DFT results

We ran r2SCAN+rVV10 on VCsOCl$_4$ [C2] and found that its occupation n_3p per Cl atom is 5.4 and its occupied Cl 3p band centre relative to the VBM is -1.69 eV.